First-principles data

Within r2SCAN+rVV10, a free-standing (001) film of 8 cation layers cut from tetragonal (P42/nmc) HfO2 (indexed on a 3.6 × 3.6 × 5.2 Å cell, with 2 × (O replaced by 2 F) on each face per 25 Å² cell) (remark: not checked against measurements; it may have no barrier to the lower form; only metastable) is found to have an average bond length d<sub>avg</sub> of surface O coordinated to 2 metal atoms of 1.93 Å and an average Bader charge on surface O atoms bonded to 2 cations of -1.16 e.